Simulation summary

At the PET-MAD-S 1.6 (machine-learned potential) level, FrCsKNbO4 in I-4 (remark: doubtful: the cell and its end members may not have kept one structure) shows an E<sub>mix</sub> (ref. FrK<sub>2</sub>NbO<sub>4</sub> and FrCs<sub>2</sub>NbO<sub>4</sub>, both I-42m) of -0.124 meV per atom.